Calculated properties

crystal; case; functional; remark; result
a-SiO2 (4.1 OH/nm²); "F atom (bonded to Si of the surface; one of 2 alike) of reacted NF3 (split into FNO (with O from the slab, with no bond to the surface) and 2 × F (on Si)), areal coverage of 0.69 per square nanometer"; PBEsol ΔSCF on r²SCAN+rVV10 geometries; "not checked against measurements; one small patch, and a learned potential made the glass; the surface is metastable, as it has a lower form; other products may be lower"; F 1s core-level shift (CLS) from the line of F bound to N in gas-phase NF3 -2.09 eV
a-Si3N4 with 4.3 NH2 sites and 4.3 NH sites per nm² of surface; "F atom (in F5Mo; bonded to Mo; F-Mo 1.92 Å) of reacted MoF6 (split into F5Mo (on N) and F (on Si)), areal coverage of 0.86 per square nanometer"; HSE06 ΔSCF on r²SCAN+rVV10 geometries; "not checked against measurements; one small patch, and a learned potential made the glass; the surface is metastable, as it has a lower form; other products may be lower; less sure, as electrons probably drifted into a level that the hole pulls down"; F 1s core-level shift (CLS) from the line of F bound to Mo in gas-phase MoF6 -5.80 eV
monoclinic zirconia; complex formed by a fluorine atom occupying an oxygen lattice site and a zirconium vacancy, charge -3, on the O site with 3 Zr at 2.05 to 2.16 Å, atom: F with 2 Zr at 2.08 to 2.18 Å and 2 O at 2.52 to 2.69 Å, part of the defect; HSE06 ΔSCF on r²SCAN geometries; such values missed their lab check, which had only other elements; F 1s core-level shift with respect to F_O in the +1 charge state -1.89 eV
bare Ru(0001) surface; "F atom (bonded to 3 Ru of the surface; one of 2 alike) of reacted NF3 (split into N (on Ru) and 3 × F (on Ru)), areal coverage of 0.99 per square nanometer"; RPBE ΔSCF on r²SCAN+rVV10 geometries; "not checked against measurements; other products may be lower"; F 1s binding energy shift relative to F bonded to N in gas-phase NF3 (work function of the adsorbate-free surface added) -6.58 eV
a-HfO2 (6.7 OH/nm²); "F atom (bonded to H; accepting an H bond from O) of intact adsorbed HF, areal coverage of 0.84 per square nanometer"; HSE06 ΔSCF on r²SCAN+rVV10 geometries; "not checked against measurements; one small patch, and a learned potential made the glass; partly dissociated, with a bond stretched by over 18%; at best metastable, as a reacted form is lower"; F 1s core-level shift (CLS) from the line of F bound to H in gas-phase HF -5.12 eV
amorphous Al2O3 with a surface fluorine density of 7.2 nm⁻²; F atom (bonded to B) of intact adsorbed BF3, areal coverage of 0.90 per square nanometer; PBEsol ΔSCF on r²SCAN+rVV10 geometries; "not checked against measurements; one small patch, and a learned potential made the glass; the surface is metastable, as it has a lower form; a bond of the surface opens"; F 1s core-level shift (CLS) from the line of F bound to B in gas-phase BF3 -2.14 eV
bare C54-TiSi2(001); F atom (bonded to Mo, and to Si of the surface) of intact adsorbed MoF6, coverage 0.64 per nm²; RPBE ΔSCF on r²SCAN+rVV10 geometries; "not checked against measurements; the thin slab distorts; the surface is metastable, as it has a lower form; partly dissociated, with a bond stretched by over 18%; at best metastable, as a reacted form is lower; a bond of the surface opens"; F 1s binding energy shift relative to F bonded to Mo in gas-phase MoF6 (work function of the adsorbate-free surface added) -4.18 eV
Mo(110)-(2×1) with 0.5 ML of O in threefold hollow sites; "F atom (bonded to Mo; F-Mo 1.86 Å) of intact adsorbed MoF6, areal coverage of 0.89 per square nanometer"; RPBE ΔSCF on r²SCAN+rVV10 geometries; "not checked against measurements; partly dissociated, with a bond stretched by over 18%; at best metastable, as a reacted form is lower; a bond of the surface opens"; F 1s binding energy shift relative to F bonded to Mo in gas-phase MoF6 (work function of the adsorbate-free surface added) -4.38 eV